{"formula": "gas-phase dissociation Pt(CO)2(py)⁻ (in loosely held pieces) → Pt(CO)2⁻ + pyridine", "case": "py: pyridine", "xc": "ωB97M-V//ωB97X-D3(BJ)", "remark": "not checked against measurements", "0 K dissociation energy [eV]": 0.37}
{"formula": "gas-phase dissociation CoEt(CO)4⁻ (rearranged) → Co(CO)4 + C2H5⁻", "xc": "ωB97M-V//ωB97X-D3(BJ)", "remark": "not checked against measurements; the double hybrid and the other functionals disagree", "0 K dissociation energy [eV]": 2.72}
{"formula": "the gas-phase dissociation Mg(EtCp)F⁺ → Mg(EtCp)⁺ + F", "xc": "ωB97M-V//ωB97X-D3(BJ)", "remark": "not checked against measurements", "0 K dissociation energy [eV]": 4.09}
{"formula": "gas-phase dissociation TiH(iPr)3⁻ → TiH(iPr)2 + iPr⁻", "xc": "ωB97M-V//ωB97X-D3(BJ)", "remark": "not checked against measurements", "0 K dissociation energy [eV]": 3.54}
{"formula": "gas-phase dissociation YCl2(NiPr2)⁻ (rearranged) → YCl(NiPr2) + Cl⁻", "xc": "ωB97M-V//ωB97X-D3(BJ)", "remark": "not checked against measurements", "0 K dissociation energy [eV]": 2.75}
{"formula": "gas-phase dissociation Zr(OMe)4(SMe2)⁺ → Zr(OMe)4⁺ + Me2S", "xc": "ωB97M-V//ωB97X-D3(BJ)", "remark": "not checked against measurements", "0 K dissociation energy [eV]": 1.51}
{"formula": "Mn(NH2)(CO)3⁺ → Mn(CO)3⁺ + NH2 (gas phase)", "xc": "ωB97M-V//ωB97X-D3(BJ)", "remark": "not checked against measurements; unsure, as CCSD(T) disagrees; a ground state's spin is unsure", "0 K dissociation energy [eV]": 2.86}
{"formula": "gas-phase dissociation BMe2(CH2Ph)⁻ (rearranged) → BMe(CH2Ph)⁻ + CH3", "xc": "ωB97M-V//ωB97X-D3(BJ)", "remark": "not checked against measurements; the ion is at best metastable", "0 K dissociation energy [eV]": 3.73}
{"formula": "gas-phase dissociation PtCl2(cod)⁺ → PtCl2⁺ + cod", "case": "cod: 1,5-cyclooctadiene", "xc": "ωB97M-V//ωB97X-D3(BJ)", "remark": "not checked against measurements", "0 K dissociation energy [eV]": 5.05}
{"formula": "gas-phase dissociation SbCl2(OiPr)⁻ → SbCl(OiPr) + Cl⁻", "xc": "ωB97M-V//ωB97X-D3(BJ)", "remark": "not checked against measurements", "0 K dissociation energy [eV]": 1.46}
{"formula": "gas-phase dissociation TiCl4(thf)⁺ → TiCl4 + THF⁺", "case": "thf: tetrahydrofuran", "xc": "ωB97M-V//ωB97X-D3(BJ)", "remark": "not checked against measurements", "0 K dissociation energy [eV]": 0.34}
{"formula": "gas-phase dissociation V(SMe)4⁻ → V(SMe)3⁻ (rearranged) + SMe", "xc": "ωB97M-V//ωB97X-D3(BJ)", "remark": "not checked against measurements; far from the other functionals", "0 K dissociation energy [eV]": 2.92}
{"formula": "BH2(NiPr2)⁺ → BH(NiPr2)⁺ + H (gas phase)", "xc": "ωB97M-V//ωB97X-D3(BJ)", "remark": "not checked against measurements", "0 K dissociation energy [eV]": 1.62}
{"formula": "gas-phase dissociation VCl3(OtBu)⁻ → VCl2(OtBu) + Cl⁻", "xc": "ωB97M-V//ωB97X-D3(BJ)", "remark": "not checked against measurements", "0 K dissociation energy [eV]": 2.85}
{"formula": "gas-phase dissociation GeH3(hmds)⁻ → GeH3 + hmds⁻", "case": "hmds: bis(trimethylsilyl)amido", "xc": "ωB97M-V//ωB97X-D3(BJ)", "remark": "not checked against measurements; the ion is at best metastable", "0 K dissociation energy [eV]": 0.68}
{"formula": "gas-phase dissociation AlCl2(hmds)⁺ → AlCl2 + hmds⁺ (rearranged)", "case": "hmds: bis(trimethylsilyl)amido", "xc": "ωB97M-V//ωB97X-D3(BJ)", "remark": "not checked against measurements", "0 K dissociation energy [eV]": 2.00}